TaPdGe (P6̄2m) / DFT (LDA) / energy of formation: -0.40 eV/atom